{"formula": "amorphous InGaZnO4 (cooled at 270 K/ps)", "case": "In atom (bonded to 5 O and 1 H; to 5 O without the defect; 1.98 Å from the defect) at interstitial H (charge -1; as H on metal; nearest metals Zn at 1.7 Å, In at 2.0 Å, Zn at 2.1 Å, Ga at 2.7 Å and Ga at 3.4 Å)", "xc": "LAK on r²SCAN geometries", "remark": "such values missed their lab check, which had only other elements; a learned potential made the glass; usually not the lowest form at this charge", "C_Q (e²qQ/h) of ¹¹⁵In [MHz]": -113}